NbCO4 (space group Cmmm) | r2SCAN+D4 | magnetic moment: 0.00 μB/atom
Ba2(CN2)F2 (space group Fmm2) | r2SCAN | magnetic moment: 0.00 μB/atom
MoGa4 (space group Im-3m) | r2SCAN | magnetic moment: 0.00 μB/atom
double perovskite Cs2InSbCl6 | r2SCAN+rVV10 | magnetic moment: 0.00 μB/atom
RbLiCu2I4 (space group I222) | r2SCAN+rVV10 | magnetic moment: 0.00 μB/atom
YSb3 (space group Pm-3m) | r2SCAN | magnetic moment: 0.00 μB/atom
SrBiI (space group P4/nmm) | PBE | magnetic moment: 0.00 μB/atom
RbIr2As2 (space group I4/mmm) | r2SCAN | magnetic moment: 0.00 μB/atom